First-principles data

rev-vdW-DF2 gives the reaction Ni(iPr-amd)2* → Ni(iPr-amd)* + iPr-amd* on Ni/Si-terminated NiSi(111) precovered with 3.9 CH3 per nm² (1.54 nm² cell, iPr-amd: N,N'-diisopropylacetamidinate) (remark: the surface itself rearranges; the layer rearranges into a higher form than its reference, and a lower one may exist; a lower path may have been missed) a d_TS(Ni-N), breaking bond of 2.58 Å, a magnitude of the TS imaginary frequency with the slab atoms held fixed of 57 cm^-1, a net Bader charge of the adsorbate at the transition state of -1.43 e and a ZPE(TS) − ZPE(reactant state) of 0.09 eV.

rev-vdW-DF2 gives H_Rh in RhSi(011) (structure type MnP, Si termination, depth 0.5 Å) (axes b < a < c, H sits at the side of the vacancy, whose formation is included) (remark: metastable, as the impurity lies lower away from the site) a Δz of H from the topmost clean-surface atoms (positive outward) of -0.33 Å, a H off-centering distance of 1.23 Å, a distance from the hydrogen atom to its nearest rhodium neighbor of 1.69 Å, a distance from the hydrogen atom to its nearest silicon neighbor of 1.85 Å, a partial charge on H from Bader analysis of -0.26 e and a maximum displacement of the host atoms of 0.28 Å.

rev-vdW-DF2 gives AlH(CH3)2Cl on the Al/Cu-terminated η2-CuAl(001) surface, with a the longest and b the shortest cell axis (remark: this method missed its lab check) an energy of formation from Al(s), CH4(g), HCl(g) and H2(g) of -1.71 eV.

r2SCAN on HSE06 geometries predicts that the tin–magnesium complex (Sn_{Zn}–Mg_{Zn}) in wurtzite zinc monoxide in P6_3mc (charge +1, spin 1/2, about Cs symmetry, nucleus: Mg with 4 O at 1.94 to 2.02 Å, part of the defect, 3.3 Å from the atom with the most spin) (remark: probably depends on the cell's size) has a magnesium-25 quadrupole coupling constant eQV_zz/h of 8.04 MHz and a Voronoi atomic spin population ρ of 0.005 electrons.

r2SCAN ΔSCF gives the zirconium–fluorine complex (Zr_{Y}–F_{O}) in cubic yttrium sesquioxide in Ia-3 (charge -2, on the Y site with 6 O at 2.25 to 2.33 Å, atom: F with 4 Y at 2.30 to 2.41 Å and 5 O at 2.57 to 2.71 Å, part of the defect) (remark: such values missed their lab check, which had only other elements; the ground state's spin is unsure) a F 1s core-level shift with respect to F_O in the +1 charge state of -2.07 eV, an initial-state component of the F 1s XPS chemical shift, referenced to fluorine substituting for oxygen in the +1 charge state of -1.90 eV and a final-state contribution to the F 1s core-level shift relative to F on the O site in charge state +1 of -0.17 eV.

r2SCAN+rVV10 gives monolayer MoSe2 with an adsorbed Mn_3 cluster (remark: this method missed its lab check; reactions weren't searched for, so a lower one may exist) an energy difference E(surface bonds broken) − E(lowest intact form) of -2.05 eV.

r2SCAN on r2SCAN+rVV10 geometries predicts that a surface O atom (bonded to 3 Hf, and to Zn of the adsorbate; 1.4 Å below the adsorbate-free surface's top heavy atom) beside intact adsorbed ZnMe2 on hydroxylated (-111) face of monoclinic-phase HfO2 bearing 2.3 terminal and 2.3 bridging OH groups per square nanometer (coverage 0.76 per nm²) has a ground-state QTAIM charge of O of -1.35 e and a Bader charge on O in the core-hole state, including the charge of the hole of -0.83 e.

PBEsol ΔSCF on r2SCAN geometries predicts that fluorine on the tellurium site in zinc-blende cadmium(II) telluride (charge +1, atom: Te with 4 Cd at 2.76 to 2.87 Å, 5.4 Å from the defect) (remark: such values missed their lab check, which had only other elements) has a Te 3d core-level shift relative to the perfect crystal of 0.34 eV.

DFT (r2SCAN) predicts that chlorine replacing aluminum at a Σ5 (210)[001] symmetrical tilt boundary in CsCl-structured RuAl (solute concentration per unit boundary area: 0.84 nm⁻²) (remark: not checked against measurements) has an E_seg at the most stable site vs. the same site type in bulk RuAl (negative if bound) of -1.14 eV.

HSE06 on r2SCAN geometries gives a Zn atom (bonded to 5 O; 3.30 Å from the defect) at an O vacancy (charge +2; the missing O was bonded to 2 In and 1 Zn; nearest metals In at 2.3 Å, In at 2.5 Å, Zn at 2.8 Å, Ga at 2.9 Å and Ga at 3.0 Å) in amorphous mixed oxide of indium, gallium and zinc in the atomic proportions 2:1:3 (remark: such values missed their lab check; a learned potential made the glass) a C_Q (e²qQ/h) of ⁶⁷Zn of 35.2 MHz.

r2SCAN on r2SCAN+rVV10 geometries gives a C atom (in C2H3O2; bonded to 2 O and C) of reacted acetic acid (split into C2H3O2 (on Sn) and H (on O)) on bare rutile SnO2(110) (coverage 0.78 per nm²) (remark: other products may be lower; less sure, as electrons probably drifted into a level that the hole pulls down) a Bader charge on C in the core-hole state, including the charge of the hole of 0.48 e and a Bader electrons gained by the adsorbate upon core-hole creation (overestimates the charge transfer) of 0.30.

transition-state theory with Eckart tunneling on PBE0-D3(BJ)//ωB97X-D3(BJ) gives the gas-phase protolysis InH2F + H2 → InH3 + HF (remark: the same calculation in ωB97M-V missed its lab check on rates) a base-10 logarithm of the limiting high-pressure rate constant k_∞ in cm³ molecule⁻¹ s⁻¹ at 100 °C of -21.4, a base-10 logarithm of the limiting high-pressure rate constant k_∞ in cm³ molecule⁻¹ s⁻¹ at 200 °C of -19.4, a base-10 logarithm of the limiting high-pressure rate constant k_∞ in cm³ molecule⁻¹ s⁻¹ at 300 °C of -18.0 and a base-10 logarithm of the limiting high-pressure rate constant k_∞ in cm³ molecule⁻¹ s⁻¹ at 400 °C of -17.1.

HSE06 on r2SCAN geometries predicts that an O atom (bonded to 2 Ga and 1 Zn; 2.81 Å from the defect) at an O vacancy (charge +2; the missing O was bonded to 2 Ga and 2 Zn; nearest metals Zn at 2.1 Å, Ga at 2.5 Å, Zn at 2.5 Å, Ga at 3.3 Å and Ga at 3.3 Å) in amorphous mixed oxide of indium, gallium and zinc in the atomic proportions 1:3:6 (remark: such values missed their lab check; a learned potential made the glass; includes a lasting rearrangement of the glass) has a ¹⁷O QCC (C_Q) of 4.89 MHz.

transition-state theory on HSE06-D3(BJ)//r2SCAN+rVV10 with a CCSD(T) cluster correction predicts that the reaction O-Al(OMe)2* + H2O → O-Al(OH)(OMe)* + MeOH (co-reactant's ligand exchange; following O-H* + Al(OMe)3 → O-Al(OMe)2* + MeOH; the grafted Al is bonded to one O and one OH of the surface) on α-cristobalite SiO2(101) surface with 4.9 single silanol groups/nm² (1.63 nm² cell) (remark: r2SCAN+rVV10 missed its lab check on barriers; the products lie above the transition state) has a log10 of the reaction rate per free site (s⁻¹) from the gas phase at 1 Torr and 400 °C of 4.8, a log_10 k(100 °C) for barrier crossing by the adsorbed reactant (k in s⁻¹) of 7.3, a log_10 k(200 °C) for barrier crossing by the adsorbed reactant (k in s⁻¹) of 8.2, a log_10 k(300 °C) for barrier crossing by the adsorbed reactant (k in s⁻¹) of 8.8 and a log_10 k(400 °C) for barrier crossing by the adsorbed reactant (k in s⁻¹) of 9.3.

rev-vdW-DF2 predicts that splitting of SiH(CH3)3* into SiH(CH3)2* and CH3* on the (110) face of molybdenum with preadsorbed bromine at 5.3 × 10¹⁴ cm⁻² (1.12 nm² cell) (remark: this method missed its lab check on clean surfaces' barriers; the layer rearranges into a higher form than its reference, and a lower one may exist; only an estimate, as no saddle converged) has an activation energy from the adsorbed reactant of 0.64 eV.

one-shot HSE06 on r2SCAN+rVV10 orbitals and geometries predicts that a freestanding ZrO2 membrane with (101) faces and 6 cation layers, derived from the tetragonal P42/nmc polymorph (indexed on a 3.6 × 3.6 × 5.2 Å cell, with 2 H2O taken up on each face, doped with 1 Si for Zr per 45 Å² cell, dopants in the outermost cation layer) (remark: not checked against measurements; sensitive to the arrangement of H; the k-mesh can miss a band edge) has a vacuum level on the side nearer the dopants minus the valence band edge energy of 7.40 eV, an IE (face away from the dopants) of 7.31 eV, an electron affinity of the surface near the dopants of 1.87 eV, an electron affinity (E_vac − E_C), far face of 1.78 eV and a computed band gap (counting any surface states) of 5.5 eV.

PBEsol (partly with r2SCAN force constants) + T-matrix and Boltzmann transport predicts that lithium on the gallium site in IGZO in R3m (ordered model, charge -2, no free-carrier scattering, 1e20 defects/cm³) (remark: the same calculation in r2SCAN missed its lab check on dopants that give free carriers; the real, disordered material conducts heat much less well) has an average inverse relaxation time for phonon-defect scattering at 1.5 THz (mass term only) of 0.41 ns⁻¹.

HSE06 ΔSCF on r2SCAN geometries gives the magnesium–carbon complex (Mg_{B}–C_{B}) in zinc-blende boron nitride (charge 0, atom: C with 4 N at 1.43 to 1.53 Å, part of the defect) (remark: such values missed their lab check) a C 1s core-level shift with respect to C_N in the -1 charge state of 9.14 eV.

r2SCAN with half a core hole predicts that an O atom (neighbours Ga at 1.86 Å (which has 4 O), Ga at 1.88 Å (4 O), Ga at 1.89 Å (5 O)) in amorphous mixed oxide of indium, gallium and zinc in the atomic proportions 1:4:1 (defect-free, quenched sample 4, 1 eV broadening, energy scale calibrated to ZnO's measured peak) (remark: not checked against measurements; a learned potential made the glass) has an O K-edge XAS cross section at the maximum of the sole peak of 1.27 Mb.

transition-state theory with Eckart tunneling on PW6B95-D3(BJ)//ωB97X-D3(BJ) predicts that the reaction of SiH(CH3)3 with PH3 to form CH3SiH(CH3)PH2 and CH4 in the gas phase (remark: the same calculation in ωB97M-V missed its lab check on rates) has a base-10 logarithm of the limiting high-pressure rate constant k_∞ in cm³ molecule⁻¹ s⁻¹ at 100 °C of -51.0, a base-10 logarithm of the limiting high-pressure rate constant k_∞ in cm³ molecule⁻¹ s⁻¹ at 200 °C of -43.1, a base-10 logarithm of the limiting high-pressure rate constant k_∞ in cm³ molecule⁻¹ s⁻¹ at 300 °C of -37.9 and a base-10 logarithm of the limiting high-pressure rate constant k_∞ in cm³ molecule⁻¹ s⁻¹ at 400 °C of -34.2.

DD-PBE0 on HSE06 geometries gives As on Ga's site next to Ga on As's site in zinc-blende GaAs in F-43m (charge -1, spin 1/2, about C3v symmetry, nucleus: Ga with 4 As at 2.45 to 2.46 Å, 6.11 Å from the atom with the most spin, mean of 6 alike) (remark: this charge is never the stable one) a Voronoi atomic spin population ρ of 0.010 electrons.

ωB97X-D3(BJ) predicts that the ligand-exchange pathway from TaCl5 + Ga(CH3)3 to Ta(CH3)Cl4 + Ga(CH3)2Cl in the gas phase has an internuclear separation of the reacting Ta–Cl bond in the first reactant of 2.27 Å, a Ta-Cl Mayer BO (reacting bond, reactant 1) of 1.22, a Hirshfeld charge of Ta in the first reactant of 0.61 e, an internuclear distance of the reacting Ga–C bond in the second reactant of 1.97 Å, a MBO(Ga–C) for the reacting bond in the second reactant of 1.03 and a net atomic charge of Ga in the second reactant from Hirshfeld analysis of 0.52 e.

ωB97M-V/C-PCM//B3LYP-D4 predicts that HF2⁻-mediated Sc–N bond scission in the ScN model cluster Sc(OH)2(H2O)-NHSc(OH)2(H2O) in water (3 further explicit waters, etchant at 1 mol/L, a path on which the metal first binds the new group) (remark: this method missed its lab check; includes the metal's uptake of water; the metal may hold too few waters; forms with a further bridge, which can be much lower, were left out) has a Gibbs free energy of the product complex relative to the separated reactants at 25 °C of -230.2 kJ/mol.

hybrid DFT (HSE06) predicts that the silicon–manganese complex (Si_{Ga}–Mn_{Ga}) in wurtzite gallium mononitride in P6_3mc (charge +1, spin 2, about Cs symmetry, nucleus: N with 1 Mn at 1.94 Å and 3 Ga at 1.95 to 1.98 Å, 1.94 Å from the atom with the most spin) has a ¹⁴N principal hyperfine coupling constant (smallest in magnitude) of -0.87 MHz, a nitrogen-14 hyperfine interaction tensor eigenvalue with the middle absolute value of -1.01 MHz, a largest-magnitude principal value of the ¹⁴N hyperfine tensor of -5.10 MHz and a core-polarization contribution to the ¹⁴N isotropic hyperfine coupling constant of 0.98 MHz.